Calculated properties

Calculations on ScCuSe2 (space group R-3m) with hybrid DFT (HSE06) yield a computed smallest valence-to-conduction band gap at the same k-point of 2.725 eV, an isotropic shear modulus μ (Hill approximation) of 11.24 GPa, a Young's modulus (Voigt–Reuss–Hill average) of 31.57 GPa, a second-order elastic constant C11 of 70.71 GPa, a second-order elastic constant C12 of 26.03 GPa and a second-order elastic constant C13 of 43.47 GPa.
Calculations on LiO2Cl (space group #63) with DFT (LDA) yield a computed smallest valence-to-conduction band gap at the same k-point of 2.926 eV.
With hybrid DFT (HSE06), we obtain for Bi12HfO20 (space group I23) (+2.4% biaxial strain in the (001) plane) a computed smallest valence-to-conduction band gap at the same k-point of 3.831 eV.
Calculations on Cs2TeCl4Br2 (space group #139) with DFT-PBEsol yield a computed smallest valence-to-conduction band gap at the same k-point of 2.523 eV.